1. gas-phase reaction CH3N(CH3)CHCH2 → CH3N(CH2)CHCH2 + H: a collision-limit estimate on ωB97M(2)//PBE0-D3(BJ) with Lindemann falloff (remark: not checked against measurements) log10 of an upper bound on the rate constant in s⁻¹ (300 °C, in 100 Pa of N2) -17.8